With HSE06 on r²SCAN geometries, we obtain for the recoil ejection of HfF(OH) from the surface of amorphous HfO2 with 6.7 OH per nm², then modified (added HF: 1.7 per nm²) (COM kick to HfF(OH) along the outward normal, 4 Hf-O bonds to slab, group's Hf at depth 2.06 Å from topmost atom, A_cell = 1.19 nm², T = 0 K) (remark: not checked against measurements; a learned potential made the glass) a neutral HfF(OH) removal energy at frozen geometry of 15.88 eV.

With DFT (r2SCAN), we obtain for the recoil ejection of OH from the surface of hydroxylated MgO(111), with 13.1 bridging OH per nm² (kick along the outward normal to the group OH as a whole, which has 3 O-Mg bonds to the surface and whose O lies 0.96 Å below the highest atom, 0.91 nm² cell at 0 K) (remark: not checked against measurements) a neutral OH removal energy at frozen geometry of 6.00 eV.

With DFT (r2SCAN), we obtain for the recoil ejection of SiCl from the surface of (0001) surface of α-quartz SiO2, originally bare and siloxane-terminated, then dosed with 0.7 HCl per nm² (COM kick to SiCl along the outward normal, 3 Si-O bonds to slab, group's Si at depth 1.94 Å from topmost atom, A_cell = 1.44 nm², T = 0 K) (remark: not checked against measurements) a neutral SiCl removal energy at frozen geometry of 15.63 eV.

Calculations on the recoil ejection of W from the surface of clean W(100) (W in the outermost position with 9 W–W bonds to the surface, given a kick 25° off the outward normal in a randomly chosen open azimuth, supercell area 0.80 nm², 0 K) with r²SCAN+rVV10 on r²SCAN geometries (remark: the same calculation in r2SCAN missed its lab check on differences between elements' cohesive energies; r2SCAN probably overstates the slab's magnetism; the free atom's calculated spin isn't the real one's) yield an energy to remove a neutral W atom to infinity without relaxation of 8.21 eV.

With DFT (r2SCAN), we obtain for the recoil ejection of AlCl from the surface of clean Al(100) surface after addition of 6.3 Cl/nm² (kick along the outward normal to the group fragment of 1 Al and 1 Cl as a whole with ligands that it shared with its neighbours, which has 7 Al-Al and 1 Cl-Al bonds to the surface and whose Al lies 5.03 Å below the highest atom, 1.27 nm² cell at 0 K) (remark: this method missed its lab check on differences between elements' cohesive energies) a frozen-atom removal energy (to take neutral fragment of 1 Al and 1 Cl far away with every atom frozen) of 4.11 eV.